Simulation summary

Compound	System	Method	Remark	Result
amorphous Si₃N₄ with 4.3×10¹⁴ cm⁻² NH₂ and 4.3×10¹⁴ cm⁻² NH	reaction [C2H3O2]* + HfCl4 → Cl* + [C2H3O2]HfCl3 at a full inhibitor layer of acetic acid (bound by AcOH + NH2* → C2H3O2* + NH3; 4.3 per nm²), less one molecule per cell,, surface cell area 1.16 nm²	HSE06-D3(BJ)//r2SCAN+rVV10	not checked against measurements; its edge-sharing tetrahedra may be unusually reactive; one patch of a glass that a learned potential made; the slab has a lower form	apparent barrier (transition state vs. separated reactants) 0.18 eV; E_a from the adsorbed state 2.40 eV; reaction energy to the adsorbed products, relative to the separated reactants -1.38 eV; E(separated products) − E(separated reactants) 0.01 eV
α-cristobalite SiO₂(101) with 4.9 single Si-OH groups per nm²	reaction O-Ru(EtCp)* + O3 → O-Ru(EtCpO3)* (oxidant's insertion; following O-H* + Ru(EtCp)(dmpd) → O-Ru(EtCp)* + Hdmpd; the grafted Ru is bonded to one O and one OH of the surface; dmpd = 2,4-dimethylpentadienyl), 1.63 nm² supercell	HSE06-D3(BJ)//r2SCAN+rVV10	not checked against measurements; a spin crossing wasn't calculated; its electronic state is in doubt; one determinant describes ozone poorly	apparent activation energy (TS relative to the separated reactants) -0.15 eV; backward reaction barrier 1.28 eV
amorphous HfO₂ with 6.7×10¹⁴ OH/cm²	reaction [C2H5O]* + HfCl4 → Cl* + [C2H5O]HfCl3 at a full inhibitor layer of ethanol (bound by EtOH + OH* → C2H5O* + H2O; 5.9 per nm²), surface cell area 1.19 nm²	r2SCAN+rVV10	not checked against measurements; from a constrained structure, not a true saddle; one patch of a glass that a learned potential made; the top may be a constrained point on the way into the layer	apparent barrier (transition state vs. separated reactants) -0.11 eV
pristine W(110)	reaction [C5H14NSi]* + Hf(NMe2)4 → NMe2* + [C5H14NSi]Hf(NMe2)3* (Hf(NMe2)4 = tetrakis(dimethylamido)hafnium) at a full inhibitor layer of (dimethylamino)trimethylsilane (bound by SiMe3(NMe2) → SiC5H14N* + ½ H2; 2.0 per nm²), surface cell area 1.48 nm²	optB88-vdW//r2SCAN+rVV10	not checked against measurements	apparent barrier (transition state vs. separated reactants) 1.67 eV; E_a from the adsorbed state 2.56 eV; reaction energy to the adsorbed products, relative to the separated reactants 0.10 eV
pristine Ru(0001)	reaction Ru(tmm)(CO)3 → C7H5O3Ru* + H* (by C-H scission; Ru(tmm)(CO)3 = tricarbonyl(trimethylenemethane)ruthenium) at a full inhibitor layer of C6H6 (bound by C6H6 → C6H6*; 2.5 per nm²), surface cell area 1.57 nm²	optB88-vdW//r2SCAN+rVV10	not checked against measurements; an inhibitor lifts off the surface, over an unknown barrier; includes a rearrangement of the surface; the inhibitors move aside, over an unknown barrier; the top may be a constrained point on the way into the layer	apparent barrier (transition state vs. separated reactants) 0.25 eV; change in transition-state energy on inhibition, inhibited minus uninhibited, most favourable site on each surface 2.97 eV
amorphous Al₂O₃ with 7.2×10¹⁴ OH/cm²	reaction O-[C3H9Si]* + MoOCl4 → O-MoCl4(O[C3H9Si])* at a full inhibitor layer of (dimethylamino)trimethylsilane (bound by SiMe3(NMe2) + H* → SiC3H9* + C2H7N; 2.7 per nm²), surface cell area 1.11 nm²	optB88-vdW//r2SCAN+rVV10	not checked against measurements; an unconfirmed saddle; one patch of a glass that a learned potential made; the slab has a lower form	apparent barrier (transition state vs. separated reactants) 0.73 eV; E_a from the adsorbed state 1.65 eV
pristine Cu(111)	reaction Ru(tmm)(CO)3 → Ru(tmm)(CO)2* + CO* (Ru(tmm)(CO)3 = tricarbonyl(trimethylenemethane)ruthenium) at a full inhibitor layer of pivalic acid (bound by tBuCOOH → C5H9O2* + ½ H2; 3.4 per nm²), less one molecule per cell,, surface cell area 1.48 nm²	r2SCAN+rVV10	not checked against measurements; an unconfirmed saddle; the inhibitors move aside, over an unknown barrier	apparent barrier (transition state vs. separated reactants) -0.79 eV; E_a from the adsorbed state 0.37 eV; change in transition-state energy on inhibition, inhibited minus uninhibited, most favourable site on each surface -0.03 eV